Within r²SCAN+rVV10, ZrCp(NMe2)3 adsorbed on bare Ta(110) (coverage 0.81 per nm², intact) (remark: partly dissociated, with a bond stretched by over 18%; at best metastable, as a reacted form is lower in r2SCAN+rVV10) is found to have a shortest Zr-Ta bond length between adsorbate and surface of 3.01 Å, a shortest C-Ta bond length between adsorbate and surface of 2.19 Å, a shortest N-Ta bond length between adsorbate and surface of 2.27 Å, a largest change in zirconium-carbon bond length on adsorption of 2.298 Å, a maximum change in C–C bond length upon adsorption of 0.132 Å and a largest change in zirconium-nitrogen bond length on adsorption of 0.129 Å.